First-principles data

bare Cu(111), surface Cu atom (bonded to 9 Cu, and to 2 Al of the adsorbate; 0.1 Å above the adsorbate-free surface's top heavy atom) beside reacted Al2Cl6 (split into Al2Cl5 (on Cu) and Cl (on Cu)), coverage 1.14 per nm²
functional: r²SCAN+rVV10
remark: other products may be lower
minimum Cu–Cu bond length: 2.49 Å
length of the longest copper–copper bond: 2.63 Å
d_min(Cu_surf–Al_ads): 2.47 Å
largest Cu(surface)–Al(adsorbate) bond distance: 2.58 Å